DFT results

We ran r²SCAN+rVV10 on ZrO$_2$:(Mg,Mo) in the polar Pca2₁ phase, on 6.25% and 6.25% of cation sites respectively (at zero stress, one Zr$_{28}$Mg$_2$Mo$_2$O$_{64}$ SQS realization, spatially uniform switching, roles of polar and spacer layers exchanged) and found that its average relative displacement of anions and cations on polarization reversal is 0.548 Å and its effective anion charge averaged over the switching path is -2.00 e.
We ran r²SCAN+rVV10 on Hf$_{0.5}$Zr$_{0.5}$O$_2$ (polar orthorhombic Pca2₁) doped with Ca on 6.25% of the cation sublattice and charge-balanced by vacancies on 3.12% of O sites ((001) epitaxial film, biaxial strain of +2%, alloy modelled by one Hf$_{15}$Zr$_{15}$Ca$_2$O$_{62}$ SQS, spatially uniform switching where the spacer layers turn polar and the polar layers turn into spacers) and found that its average relative displacement of anions and cations on polarization reversal is 0.456 Å and its effective anion charge averaged over the switching path is -1.89 e.
We ran r²SCAN+rVV10 on wurtzite AlN with Ca on 16.7% of the cation sites and Zr on 16.7% of the cation sites ((0001) film at 0% biaxial strain, one quasi-random Al32Ca8Zr8N48 cell, uniform polarization reversal through the layered hexagonal structure) and found that its average relative displacement of anions and cations on polarization reversal is 1.116 Å and its effective anion charge averaged over the switching path is -3.02 e.
When HfO$_2$:(Mg,Nb) in the polar Pca2₁ phase, on 3.12% and 6.25% of cation sites respectively (at zero stress, one Hf$_{29}$Nb$_2$MgO$_{64}$ SQS realization, spatially uniform switching, roles of polar and spacer layers exchanged) is calculated with r²SCAN+rVV10, the average relative displacement of anions and cations on polarization reversal is 0.566 Å and the effective anion charge averaged over the switching path is -1.97 e.
We ran r²SCAN+rVV10 on wurtzite GaN co-doped with Be (8.33% of cation sites) and Sn (8.33% of cation sites) (zero stress, single Ga$_{40}$Be$_4$Sn$_4$N$_{48}$ SQS, homogeneous polarization switching via the nonpolar h-BN-like phase) and found that its average relative displacement of anions and cations on polarization reversal is 1.268 Å and its effective anion charge averaged over the switching path is -2.97 e.
We ran r²SCAN+rVV10 on Hf$_{0.5}$Zr$_{0.5}$O$_2$ (polar orthorhombic Pca2₁) doped with Tb on 6.25% of the cation sublattice and charge-balanced by vacancies on 1.56% of O sites (zero stress, single Hf$_{15}$Zr$_{15}$Tb$_2$O$_{63}$ SQS, homogeneous polarization switching via Pbcm, O ions crossing the cation planes) and found that its average relative displacement of anions and cations on polarization reversal is 0.703 Å and its effective anion charge averaged over the switching path is -2.02 e.
When HfO$_2$ (polar orthorhombic Pca2₁) doped with Al on 12.5% of the cation sublattice and charge-balanced by vacancies on 3.12% of O sites (film orientation (111), biaxial strain -2%, one Hf$_{28}$Al$_4$O$_{62}$ SQS, switching path: uniform, via Pbcm, oxygen through the cation planes) is calculated with r²SCAN+rVV10 (remark: a more distorted form of the stress-free polar phase is lower), the average relative displacement of anions and cations on polarization reversal is 0.829 Å and the effective anion charge averaged over the switching path is -2.03 e.
We ran r²SCAN+rVV10 on Ca-doped wurtzite ZnO with Ca on 8.33% of cation sites ((0001) film, 0% biaxial strain, Zn$_{44}$Ca$_4$O$_{48}$ SQS cell, homogeneous polarization switching via the h-BN-like structure) and found that its average relative displacement of anions and cations on polarization reversal is 1.214 Å and its effective anion charge averaged over the switching path is -2.00 e.